- Ta4CoAs [No. 124]: r2SCAN meta-GGA Ta 5d orbital occupancy per atom 4.1, occupied Ta 5d band center relative to the Fermi level -2.44 eV, Co 3d orbital occupancy per atom 7.8, occupied Co 3d band center relative to the Fermi level -2.50 eV, As 4s orbital occupancy per atom 1.5, occupied As 4s band center relative to the Fermi level -12.86 eV
- La10MgGa9O30 [P-1]: r2SCAN meta-GGA La 5d orbital occupancy per atom 1.1, occupied La 5d band center relative to the Fermi level -2.17 eV, La 4f orbital occupancy per atom 0.2, occupied La 4f band center relative to the Fermi level -1.41 eV, Ga 4s orbital occupancy per atom 0.5, occupied Ga 4s band center relative to the Fermi level -5.70 eV
- Cs3SrCd2F9 [No. 164]: r2SCAN meta-GGA Cs 5p orbital occupancy per atom 5.9, occupied Cs 5p band centre relative to the VBM -5.20 eV, Cd 4d orbital occupancy per atom 9.9, occupied Cd 4d band centre relative to the VBM -4.85 eV, F 2p orbital occupancy per atom 5.8, occupied F 2p band centre relative to the VBM -1.41 eV
- K3Ti2TaO8 [P-3m1]: r2SCAN meta-GGA O 2p orbital occupancy per atom 5.0, occupied O 2p band centre relative to the VBM -1.90 eV
- LaY2HfN4 [P2/m]: r2SCAN meta-GGA Hf 5d orbital occupancy per atom 2.0, occupied Hf 5d band center relative to the Fermi level -3.76 eV, N 2p orbital occupancy per atom 4.1, occupied N 2p band center relative to the Fermi level -3.51 eV
- C14H18O6 [No. 2]: r2SCAN+rVV10 C 2p orbital occupancy per atom 2.7, occupied C 2p band centre relative to the VBM -5.72 eV, H 1s orbital occupancy per atom 0.7, occupied H 1s band centre relative to the VBM -6.11 eV, O 2p orbital occupancy per atom 4.5, occupied O 2p band centre relative to the VBM -5.18 eV
- Y2ZrO5 [No. 62]: r2SCAN meta-GGA Y 4d orbital occupancy per atom 1.2, occupied Y 4d band centre relative to the VBM -2.64 eV, Zr 4d orbital occupancy per atom 1.7, occupied Zr 4d band centre relative to the VBM -3.08 eV, O 2p orbital occupancy per atom 4.9, occupied O 2p band centre relative to the VBM -2.04 eV
- C12H7BrCl2O3S [No. 2]: r2SCAN+rVV10 S 3p orbital occupancy per atom 1.5, occupied S 3p band centre relative to the VBM -7.51 eV, Br 4p orbital occupancy per atom 5.0, occupied Br 4p band centre relative to the VBM -2.07 eV, Cl 3p orbital occupancy per atom 5.1, occupied Cl 3p band centre relative to the VBM -2.91 eV
- Rb3Cl2F [No. 71]: r2SCAN+rVV10 Rb 4p orbital occupancy per atom 6.0, occupied Rb 4p band centre relative to the VBM -8.20 eV, Cl 3p orbital occupancy per atom 5.8, occupied Cl 3p band centre relative to the VBM -0.41 eV, F 2p orbital occupancy per atom 5.8, occupied F 2p band centre relative to the VBM -0.73 eV
- BaY2ZnO5 [No. 62]: r2SCAN meta-GGA O 2p orbital occupancy per atom 5.1, occupied O 2p band centre relative to the VBM -2.06 eV
- Ba6RhF [No. 12]: r2SCAN+rVV10 Ba 5p orbital occupancy per atom 6.0, occupied Ba 5p band center relative to the Fermi level -14.43 eV, Rh 4d orbital occupancy per atom 9.0, occupied Rh 4d band center relative to the Fermi level -2.12 eV, F 2p orbital occupancy per atom 5.8, occupied F 2p band center relative to the Fermi level -6.78 eV
- C16H24N2NiO10S2 [P-1]: r2SCAN+rVV10 C 2p orbital occupancy per atom 2.7, occupied C 2p band centre relative to the VBM -5.39 eV, O 2p orbital occupancy per atom 4.8, occupied O 2p band centre relative to the VBM -4.09 eV, S 3p orbital occupancy per atom 3.8, occupied S 3p band centre relative to the VBM -3.03 eV